Si(100)-2×1 with the dangling bond of every dimer atom saturated by one F, etch step (*O)(*Si)(*SiF)SiF + HF(g) → (*Si)(*SiF)SiF2···*OH (HF adding across the Si-O back bond; O inserted in one of its back bonds), 1.18 nm² cell | rev-vdW-DF2//r²SCAN+rVV10 (remark: r2SCAN+rVV10 missed its lab check on barriers) | activation barrier (from the adsorbed state): 1.05 eV | transition-state energy (relative to the separated reactants): 0.68 eV | reverse barrier: 0.44 eV
(0001) surface of β-Si<sub>3</sub>N<sub>4</sub> terminated by OH (6.0 nm⁻²) and NH (6.0 nm⁻²), etch step (*N)2(*NH)SiF + HF(g) → (*N)(*NH)SiF2 + *NH (HF breaking the Si-N back bond (to *N)), 1.50 nm² cell | RPBE//r²SCAN+rVV10 (remark: r2SCAN+rVV10 missed its lab check on barriers; the saddle may be that of another motion; the surface is metastable, as it has a lower form) | activation barrier (from the adsorbed state): 1.36 eV | transition-state energy (relative to the separated reactants): 1.15 eV | reverse barrier: 0.22 eV